Compound, Space group, System, Method, Remark, Result, expt.
eta-Mn3N2, I4/mmm, at 300 K, DFT (r2SCAN), "metallic, and in good metals electrons carry most of the heat; the lattice part leaves out scattering by electrons, so may be too high", PBEsol Wiedemann-Franz electronic thermal conductivity κel at room temperature 12 W/(m K); κL along a 22 W/(m K); lattice thermal conductivity along the b axis 22 W/(m K); lattice thermal conductivity along the c axis 19 W/(m K), -
nickel germanide (Ni₅Ge₃), "C2/c, #15", at T = 300 K, DFT (r2SCAN), "metallic, and in good metals electrons carry most of the heat; the lattice part leaves out scattering by electrons, so may be too high", PBEsol Wiedemann-Franz electronic thermal conductivity κel at room temperature 21 W/(m K); a-axis lattice thermal conductivity of a single 100 nm grain 1.3 W/(m K); lattice thermal conductivity along the b axis within a single 100 nm grain 1.4 W/(m K); κL along c in a single 100 nm grain 1.2 W/(m K), -
niobium selenide (Nb₃Se₄), "P6₃/m, #176", at T = 300 K, DFT (r2SCAN), "metallic, and in good metals electrons carry most of the heat; the lattice part leaves out scattering by electrons, so may be too high", electronic thermal conductivity κe at room temperature estimated using the Wiedemann-Franz law 1.9 W/(m K); κL along a 3.0 W/(m K); lattice thermal conductivity along the b axis 3.0 W/(m K); lattice thermal conductivity along the c axis 8.3 W/(m K), -
palladium, -, at T = 300 K, DFT (r2SCAN), "metallic, and in good metals electrons carry most of the heat; the lattice part leaves out scattering by electrons, so may be too high", electronic thermal conductivity κe at room temperature estimated using the Wiedemann-Franz law 77 W/(m K); phonon thermal conductivity 14 W/(m K); monoisotopic lattice thermal conductivity 14 W/(m K); lattice thermal conductivity at a grain size of 100 nm 11 W/(m K); lattice component of thermal diffusivity 5.1 mm²/s; constant-volume heat capacity 2.65 MJ/(m³ K); specific-heat-weighted anharmonic phonon linewidth in percent of frequency 1.4, thermal conductivity = 70.3 W/(m K) (293 K)
γ-MoC, P-6m2, at 300 K, DFT (r2SCAN), "metallic, and in good metals electrons carry most of the heat; the lattice part leaves out scattering by electrons, so may be too high", electronic thermal conductivity κe at room temperature estimated using the Wiedemann-Franz law 87 W/(m K); phonon thermal conductivity 180 W/(m K); monoisotopic lattice thermal conductivity 400 W/(m K); lattice thermal conductivity at a grain size of 100 nm 54 W/(m K); lattice component of thermal diffusivity 65 mm²/s; constant-volume heat capacity 2.79 MJ/(m³ K); specific-heat-weighted anharmonic phonon linewidth in percent of frequency 0.13, -
yttrium nickel silicide (YNiSi), "Pnma, #62", at T = 300 K, DFT (r2SCAN), "metallic, and in good metals electrons carry most of the heat; the lattice part leaves out scattering by electrons, so may be too high", electronic thermal conductivity κe at room temperature estimated using the Wiedemann-Franz law 17 W/(m K); phonon thermal conductivity 4.4 W/(m K); monoisotopic lattice thermal conductivity 4.4 W/(m K); lattice thermal conductivity at a grain size of 100 nm 3.0 W/(m K); lattice component of thermal diffusivity 1.9 mm²/s; constant-volume heat capacity 2.26 MJ/(m³ K); specific-heat-weighted anharmonic phonon linewidth in percent of frequency 2.1, -
titanium(III) nitride, -, at T = 300 K, DFT (r2SCAN), "metallic, and in good metals electrons carry most of the heat; the lattice part leaves out scattering by electrons, so may be too high", electronic thermal conductivity κe at room temperature estimated using the Wiedemann-Franz law 44 W/(m K); phonon thermal conductivity 90 W/(m K); monoisotopic lattice thermal conductivity 130 W/(m K); lattice thermal conductivity at a grain size of 100 nm 31 W/(m K); lattice component of thermal diffusivity 28 mm²/s; constant-volume heat capacity 3.22 MJ/(m³ K); specific-heat-weighted anharmonic phonon linewidth in percent of frequency 1.3, "thermal conductivity = 29 W/(m K) (cubic, 298 K)"
ordered TiGe₀.₂₅Si₁.₇₅, "I2₁2₁2₁, #24", at T = 300 K, DFT (r2SCAN), "metallic, and in good metals electrons carry most of the heat; the lattice part leaves out scattering by electrons, so may be too high", electronic thermal conductivity κe at room temperature estimated using the Wiedemann-Franz law 52 W/(m K); κL along a 11 W/(m K); lattice thermal conductivity along the b axis 14 W/(m K); lattice thermal conductivity along the c axis 10 W/(m K), -
Pd2Sn, Pnma, at 300 K, DFT (r2SCAN), "metallic, and in good metals electrons carry most of the heat; the lattice part leaves out scattering by electrons, so may be too high", electronic thermal conductivity κe at room temperature estimated using the Wiedemann-Franz law 38 W/(m K); phonon thermal conductivity 1.0 W/(m K); monoisotopic lattice thermal conductivity 1.0 W/(m K); lattice thermal conductivity at a grain size of 100 nm 0.92 W/(m K); lattice component of thermal diffusivity 0.42 mm²/s; constant-volume heat capacity 2.39 MJ/(m³ K); specific-heat-weighted anharmonic phonon linewidth in percent of frequency 5.8, -
Fe5SiB2, I4/mcm, at 300 K, DFT (r2SCAN), "metallic, and in good metals electrons carry most of the heat; the lattice part leaves out scattering by electrons, so may be too high", PBEsol Wiedemann-Franz electronic thermal conductivity κel at room temperature 11 W/(m K); κL along a 16 W/(m K); lattice thermal conductivity along the b axis 16 W/(m K); lattice thermal conductivity along the c axis 16 W/(m K), -
Mn-Pd compound Mn₃Pd₅, "Cmmm, #65", at T = 300 K, DFT (r2SCAN), "metallic, and in good metals electrons carry most of the heat; the lattice part leaves out scattering by electrons, so may be too high", PBEsol Wiedemann-Franz electronic thermal conductivity κel at room temperature 81 W/(m K); κL along a 5.5 W/(m K); lattice thermal conductivity along the b axis 5.3 W/(m K); lattice thermal conductivity along the c axis 5.1 W/(m K), -
manganese boride (Mn₃B₄), "Immm, #71", at T = 300 K, DFT (r2SCAN), "metallic, and in good metals electrons carry most of the heat; the lattice part leaves out scattering by electrons, so may be too high", PBEsol Wiedemann-Franz electronic thermal conductivity κel at room temperature 22 W/(m K); a-axis lattice thermal conductivity of a single 100 nm grain 31 W/(m K); lattice thermal conductivity along the b axis within a single 100 nm grain 23 W/(m K); κL along c in a single 100 nm grain 17 W/(m K), -
titanium oxide (Ti₆O), "P3̄1m, #162", at T = 300 K, DFT (r2SCAN), "metallic, and in good metals electrons carry most of the heat; the lattice part leaves out scattering by electrons, so may be too high", electronic thermal conductivity κe at room temperature estimated using the Wiedemann-Franz law 11 W/(m K); a-axis lattice thermal conductivity of a single 100 nm grain 10 W/(m K); lattice thermal conductivity along the b axis within a single 100 nm grain 10 W/(m K); κL along c in a single 100 nm grain 12 W/(m K), -
ruthenium boride (Ru₇B₃), "P6₃mc, #186", at T = 300 K, DFT (r2SCAN), "metallic, and in good metals electrons carry most of the heat; the lattice part leaves out scattering by electrons, so may be too high", electronic thermal conductivity κe at room temperature estimated using the Wiedemann-Franz law 5.3 W/(m K); κL along a 3.7 W/(m K); lattice thermal conductivity along the b axis 3.7 W/(m K); lattice thermal conductivity along the c axis 4.5 W/(m K), -
platinum telluride (PtTe), "R3̄m, #166", at T = 300 K, r2SCAN+rVV10, "metallic, and in good metals electrons carry most of the heat; the lattice part leaves out scattering by electrons, so may be too high", "electronic part of the thermal conductivity (WF law, r2SCAN, 300 K) 55 W/(m K); κL along a 12 W/(m K); lattice thermal conductivity along the b axis 12 W/(m K); lattice thermal conductivity along the c axis 3.4 W/(m K)", -
Mo-Ir compound MoIr₃, "P6₃/mmc, #194", at T = 300 K, DFT (r2SCAN), "metallic, and in good metals electrons carry most of the heat; the lattice part leaves out scattering by electrons, so may be too high", electronic thermal conductivity κe at room temperature estimated using the Wiedemann-Franz law 50 W/(m K); κL along a 14 W/(m K); lattice thermal conductivity along the b axis 14 W/(m K); lattice thermal conductivity along the c axis 20 W/(m K), -